DFT results

crystal & symmetry & case & functional & remark & result \\
\hline
tetragonal (P42/nmc) Hf0.5Zr0.5O2 with Gd on 6.25% of the cation sites and compensating vacancies on 1.56% of the O sites & - & clamped to the polar phase's (001) plane at -1% biaxial strain, in its own lowest orientation, one quasi-random Hf15Zr15Gd2O63 cell & LDA & the same calculation in r2SCAN+rVV10 missed its lab check; the tetragonal cell is distorted, and is tetragonal only on average & energy difference from the polar Pca2_1 film, E − E$_{film}$(Pca2_1) 3.5 meV per formula unit \\
gaseous Sc(OH)2 & - & name: dihydroxoscandium & ωB97M-V//ωB97X-D3(BJ) & - & Sc 4s character of the orbital vacated on vertical ionization 62 %; Sc 3d character of the orbital vacated on vertical ionization 24 %; weight of the vertical-ionisation hole orbital outside the span of the occupied free-atom shells 14 %; RMS radius of the orbital vacated by vertical ionization 1.8 Å \\
the gas-phase dissociative ionization e⁻ + AlHEt → AlH + C2H5⁺ + 2 e⁻ & - & - & ωB97M-V//ωB97X-D3(BJ) & not checked against measurements & 0 K thermochemical threshold energy 9.58 eV \\
wurtzite GaN & P63mc & Fe on Ga's site next to a vacancy of N, charge +2, spin 2, about Cs symmetry, nucleus: Ga with 4 N at 1.93 to 1.96 Å, 3.21 Å from the atom with the most spin, mean of 2 alike & HSE06 & - & ⁶⁹Ga quadrupolar coupling constant C$_Q$ 7.93 MHz; asymmetry of the EFG tensor 0.20; local spin population from Voronoi analysis 0.011 electrons; atomic s spin population ρ$_s$ (PAW sphere) 0.003 electrons; p-projected spin magnetization within the atom's PAW sphere 0.006 electrons; d contribution to the site's PAW-sphere spin magnetisation 0.004 electrons \\
AlN(10-10) with 1 ML NH$_2$ atop surface Al and 1 ML H atop surface N (one per site) & - & band of the Al-N stretch of NH2 bonded to Al and Hf (mixed with the motion of the slab's own bonds; one mode per cell) at the reacting site after the step N-H* + Hf(NMe2)4 → N-Hf(NMe2)3* + HNMe2, cell area 0.9 nm² & r²SCAN+rVV10 & noisy force constants; the product may have lower forms & wave number (harmonic) 690 cm⁻¹ \\
α-Al$_2$O$_3$ & R-3c & N$_{\mathrm{O}}$-H$_{\mathrm{i}}$ complex, charge -1, spin 1/2, about C1 symmetry, nucleus: O with 4 Al at 1.85 to 1.94 Å and 1 H at 2.03 Å, 2.03 Å from the atom with the most spin & HSE06 & this charge is never the stable one & principal component of A(¹⁷O) with the smallest absolute value -31.8 MHz; ¹⁷O A-tensor eigenvalue of intermediate magnitude -31.8 MHz; oxygen-17 hyperfine interaction tensor eigenvalue farthest from zero -59.5 MHz; core-polarization contribution to the ¹⁷O isotropic hyperfine coupling constant 6.77 MHz \\
α-quartz O$_2$Si & P3$_2$21 & Ce$_{\mathrm{Si}}$ defect & DD-RSH-CAM & not checked against measurements & zero-phonon line energy E$_{ZPL}$ for capture of a hole by the defect with charge -1 6.87 eV; lattice relaxation energy for hole capture by the -1 charge state 1.51 eV; mean energy of the phonons coupled to hole capture by a centre of charge -1 94 meV; lower-bound Huang-Rhys factor for capture of a hole by the defect with charge -1 16.0; classical activation barrier to radiationless hole capture at a centre of charge -1 4.78 eV; free-to-bound emission peak (radiative hole capture, initial q = -1) 5.37 eV \\
reaction Ge(SiH$_3$)(OH)$_2$-SiH$_3$ + HO$_2$⁻ (aq, Ge-Si cleavage, anion O-O bond kept, SiGe cluster model) & - & 3 added explicit waters, c(etchant) = 1 mol/L, along the associative path & B3LYP-D4/C-PCM & this method missed its lab check; ωB97M-V's barriers for Ge and SiGe are far above those from measured etch rates & ΔG(lower → upper point) at T = 25 °C using the barrier-determining pair from ωB97M-V 100.3 kJ/mol \\
missing O atom with H added, near the boundary of amorphous HfO$_2$ on amorphous SiO$_2$ & - & within non-crystalline HfO$_2$, 1.2 Å from interface no. 1 & HISS & one site in one model; not checked against measurements & energy required to remove the H atom to a free neutral atom at fixed defect charge +1 3.71 eV; energy required to remove the H atom to a free neutral atom at fixed defect charge 0 2.75 eV \\
the gas-phase ion-pair formation e⁻ + Ni(CO)3(NH3) → Ni(CO)3⁻ + NH3⁺ + e⁻ & - & - & ωB97M-V//ωB97X-D3(BJ) & not checked against measurements & 0 K thermochemical threshold energy 9.77 eV \\
amorphous phosphosilicate with a 1:8 phosphorus-to-silicon atom ratio (represented by Si$_{32}$P$_4$O$_{74}$) & - & reaction P-O + HCl → P-Cl + H-O of one molecule with one P-O bond, for one 1.58 Å P–O bond chosen for a low-energy transition state, attacked P bonded to 4 O, leaving O bonded to 1 P and 1 Si with a bond angle of 137° & PBE0-D3(BJ) on r²SCAN+rVV10 geometries & the glass is a bond-switching model; the highest of 2 saddles & calculated electronic gap of the cell at k = 0 in the transition state (TS) 7.41 eV \\
clean W(110) surface & - & Si2Cl6 adsorbed on a full inhibitor layer of butanethiol (bound by BuSH → C4H9* + S* + ½ H2; 2.7 per nm²), less one molecule per cell,, 1.48 nm² supercell & transition-state theory on optB88-vdW//r²SCAN+rVV10 & not checked against measurements; with estimated vibrations & 250 °C rate constant for desorption as the intact molecule, as log10(k/s⁻¹) 11.0; 400 °C rate constant for desorption as the intact molecule, as log10(k/s⁻¹) 12.6 \\
third intermediate in the aqueous cleavage of the Si-O bond of SiF3-OB(OH)3⁻ (a cluster model of borosilicate glass) by water (helped by H3PO4) & - & 3 further explicit waters, etchant at 1 mol/L, associative path; at this point: adduct & ωB97M-V/SMD//B3LYP-D4 & - & Si–O(leaving group) Wiberg bond index 0.43; net atomic charge of the silicon centre from intrinsic atomic orbitals 2.02 e; leaving O atom charge (IAO) -0.72 e \\
2H-S$_2$W & P6$_3$/mmc & H$_{\mathrm{i}}$ defect, 2H polytype, at the measured lattice, charge -1, atom: S with 1 H at 1.47 Å and 3 W at 2.42 to 2.71 Å, 1.5 Å from the defect & r2SCAN & - & ground-state partial charge on sulfur from Bader analysis -0.50 e; Δq$_{Bader}$(S) relative to the pristine bulk 0.18 e \\
tetragonal HgPPt$_5$ & P4/mmm & at the r2SCAN equilibrium geometry & HSE06 + Boltzmann transport with a constant relaxation time & the same calculation in r2SCAN missed its lab check on Hall coefficients for a constant mean free path; a component's sign depends on the scattering that is assumed & ordinary Hall coefficient for B ∥ a and ω$_{cτ}$ ≪ 1 at 295 K (R$_H$ < 0 for electrons) 0.216 ×10⁻¹⁰ m³/C; initial slope dρ_H/dB of the ordinary Hall resistivity at 295 K for B ∥ c (negative if electron-like) -0.140 ×10⁻¹⁰ m³/C; low-field ordinary Hall constant at 295 K, averaged over field directions (positive if hole-like) 0.097 ×10⁻¹⁰ m³/C \\
Al/Ta-codoped Hf$_{0.5}$Zr$_{0.5}$O$_2$ in the antipolar Pbca phase, 3.12 cation% Al and 3.12 cation% Ta & - & zero external stress, random alloy modelled by one Hf$_{15}$Zr$_{15}$AlTaO$_{64}$ SQS & r²SCAN+rVV10 & not checked against measurements & energy difference from the polar Pca2_1 phase, E − E(Pca2_1) -10.8 meV per formula unit \\